We ran r²SCAN+U on MgFe2SnO6 in R3 (at 300 K) and found that its lattice thermal conductivity along the a axis is 10 W m-1 K-1, its κ_L,b is 10 W m-1 K-1 and its κ_L,c is 10 W m-1 K-1. We ran r²SCAN+U on Ba3 Fe1 O6 Rh1 in R3̄c (at 300 kelvin) and found that its median phonon mean free path for heat conduction is 32 nm, its median v_g (heat carriers) is 2.7 km/s and its median phonon scattering time for heat-carrying modes is 9.7 ps.